DFT results

1. WHfTe4 in P-6m2, on the lattice of WReTe4: rev-vdW-DF2 density of states within about 0.2 eV of the Fermi level 0.344 states/eV per atom
2. cupric oxide in P42/mmc, +0.75% biaxial strain in the (001) plane: PBEsol density of states within about 0.2 eV of the Fermi level 0.557 states/eV per atom, mean Fermi velocity 2.974 10⁵ m/s
3. A15 Ta3Ge in Pm-3n: r2SCAN density of states within about 0.2 eV of the Fermi level 1.047 states/eV per atom
4. Ag1 Cl1 Ni1 Sb1 in R3m: r2SCAN+rVV10 density of states within about 0.2 eV of the Fermi level 0.552 states/eV per atom, mean Fermi velocity 3.345 10⁵ m/s
5. hexagonal nickel(II) telluride: AM05 (remark: doubtful) density of states within about 0.2 eV of the Fermi level 0.642 states/eV per atom, mean Fermi velocity 4.431 10⁵ m/s
6. Ag2 Au3 Sn1 in C2/m, -1.5% biaxial strain in the (001) plane, other dimensions held: r2SCAN density of states within about 0.2 eV of the Fermi level 0.218 states/eV per atom, energy relative to the unstrained cell 7.404 meV/atom, mean in-plane stress, positive in tension -4.550 GPa
7. Ga2 La1 Mn1 in P4/mmm, +2.4% biaxial strain in the (001) plane: r2SCAN density of states within about 0.2 eV of the Fermi level 0.509 states/eV per atom, mean Fermi velocity 4.201 10⁵ m/s, spin polarisation near the Fermi level -19.17 %, largest spin moment on one atom 3.790 μB
8. Al1 Cu1 Ni1 in Fmmm: PBEsol density of states within about 0.2 eV of the Fermi level 0.445 states/eV per atom